Within GFN1-xTB (tight binding), ordered Ge0.75Si0.25 [P63mc] (remark: without LO-TO splitting) is found to have a highest zone-center phonon frequency of 323 cm⁻¹. ordered CuGa0.5Al0.5O2 [P-3m1] was studied in GGA-PBEsol, where its elastic constant C33 equals 539.1 GPa, its elastic constant C44 equals 33.55 GPa, its Poisson's ratio (Hill average) equals 0.321, its longitudinal speed of sound in a polycrystal equals 6.846 km/s, its transverse speed of sound in a polycrystal equals 3.514 km/s and its elastic Debye temperature equals 536.3 K. A freestanding sheet of ordered Sn0.5Ge0.5Se0.5Te0.5 (uniaxial strain of -0.8% in the sheet plane, transverse to the shortest primitive vector) was studied in PBE+D3(BJ) (remark: doubtful), where its electron affinity equals 3.45 eV. Within PET-OMat-S (machine-learned potential), ordered InP0.5As0.5 [P-4m2] (biaxial ε∥ = +1.5%, (001) plane) is found to have a lowest optical phonon at the zone centre (negative if imaginary) of 60.04 cm⁻¹.